Simulation summary

(CH₃)₂NNH₂ on the (111) surface of iridium precovered with 7.8 NH species per nm² (1.03 nm² surface supercell) was studied in RPBE//rev-vdW-DF2 (remark: the same calculation in rev-vdW-DF2 missed its lab check on clean surfaces; the layer has a lower arrangement that the search missed; it binds differently on the clean surface), where its coverage-induced change in adsorption energy from the clean surface (positive if weaker) equals 0.39 eV.
RuO4 adsorbed on Ru(10-15) precovered with 8.9 CO per nm² (1.35 nm² cell) was studied in RPBE//rev-vdW-DF2 (remark: the same calculation in rev-vdW-DF2 missed its lab check on clean surfaces; the layer rearranges into a higher form than its reference, and a lower one may exist; it may split as it lands; the search may have missed a lower arrangement of the layer), where its coverage-induced change in adsorption energy from the clean surface (positive if weaker) equals 3.73 eV.
HCOO* on PhEt-covered Mo(321) (1.2 PhEt nm⁻²) (1.67 nm² cell, PhEt: ethylbenzene) was studied in RPBE//rev-vdW-DF2 (remark: the same calculation in rev-vdW-DF2 missed its lab check on clean surfaces; the clean surface's cell may differ in width), where its coverage-induced change in adsorption energy from the clean surface (positive if weaker) equals 0.02 eV.